compound	space group	theory	directional harmonic mean hole mass ⟨1/mh*⟩⁻¹ [m_e]
cubic NaInGeF6	F-43m, #216	DFT (PBE)	1.600